[rev-vdW-DF2//r²SCAN+rVV10] α-cristobalite SiO2(101) with 4.9 Cl per nm², MoOCl4 adsorbed, 1.63 nm² cell (remark: not checked against measurements): non-dissociative adsorption energy (negative if bound) = -0.40 eV
[transition-state theory on rev-vdW-DF2//r²SCAN+rVV10] clean TiN(100), reaction CoCp2 → C10H9Co* + H* (by C-H scission, with the H going to the surface's N; CoCp2 = bis(cyclopentadienyl)cobalt), cell footprint 1.16 nm², gas pressure set to 10 Pa (remark: this method missed its lab check on sticking probabilities; the product can fall back, so it assumes a further step that takes 1 s; with estimated vibrations): log₁₀ of the net reaction rate per surface site (s⁻¹) at 150 °C, side reactions ignored = -15.9, log₁₀ of the net reaction rate per surface site (s⁻¹) at 250 °C, side reactions ignored = -15.4, log₁₀ of the net reaction rate per surface site (s⁻¹) at 350 °C, side reactions ignored = -15.1, log₁₀ of the net reaction rate per surface site (s⁻¹) at 450 °C, side reactions ignored = -14.8
[r²SCAN+rVV10] pristine W(110), reaction Hf(NMe2)4 → C8H23HfN4* + H* (by C-H scission; Hf(NMe2)4 = tetrakis(dimethylamido)hafnium) at a full inhibitor layer of pentanenitrile (bound by BuCN → C5H8N* + ½ H2; 2.7 per nm²), less one molecule per cell,, surface cell area 1.48 nm² (remark: not checked against measurements; other bonds change too): reaction energy to the adsorbed products, relative to the separated reactants = -1.99 eV
[transition-state theory on ωB97M-V//r²SCAN+rVV10] amorphous HfO2 with 6.7 OH per nm², (cyclopentadienyl)tris(dimethylamido)hafnium adsorbed on a full inhibitor layer of trimethoxy(phenyl)silane (bound by SiPh(OMe)3 + H* → SiC8H11O2* + CH4O; 2.5 per nm²), less one molecule per cell,, 1.19 nm² cell (remark: not checked against measurements; one patch of a glass that a learned potential made; the reference layer relaxed to a lower form; with estimated vibrations): Arrhenius parameter Ea of molecular desorption at 250 °C = 1.15 eV, log10 of the rate constant for non-dissociative desorption in s⁻¹ at 150 °C = 5.4, log10 of the rate constant for non-dissociative desorption in s⁻¹ at 250 °C = 8.1, log10 of the rate constant for non-dissociative desorption in s⁻¹ at 350 °C = 9.8
[transition-state theory on rev-vdW-DF2//r²SCAN+rVV10] pristine Cu(111), reaction [C5H4N]* + Ru(chd)(CO)3 → [C5H4N]Ru(chd)(CO)2* + CO (Ru(chd)(CO)3 = tricarbonyl(1,3-cyclohexadiene)ruthenium) at a full inhibitor layer of pyridine (bound by pyridine → C5H4N* + ½ H2; 4.7 per nm²), cell footprint 1.48 nm², gas pressure set to 10 Pa (remark: not checked against measurements; a surface atom is drawn up, over an unknown barrier; from a constrained structure, not a true saddle; the final products' energy is unknown; with estimated vibrations): log₁₀ of the net reaction rate per surface site (s⁻¹) at 150 °C, side reactions ignored = -35.5, log₁₀ of the net reaction rate per surface site (s⁻¹) at 250 °C, side reactions ignored = -28.7, log₁₀ of the net reaction rate per surface site (s⁻¹) at 350 °C, side reactions ignored = -24.1
[transition-state theory on optB88-vdW//r²SCAN+rVV10] pristine Ru(0001), tricarbonyl(trimethylenemethane)ruthenium adsorbed on a full inhibitor layer of 1,2-ethanedithiol (bound by ethanedithiol → C2H5S2* + ½ H2; 3.2 per nm²), less one molecule per cell,, cell footprint 1.57 nm², gas pressure set to 10 Pa (remark: not checked against measurements; the inhibitors move aside, over an unknown barrier; with estimated vibrations): log₁₀ of the equilibrium fractional surface coverage of the undissociated molecule at 250 °C, reactions excluded = 0.0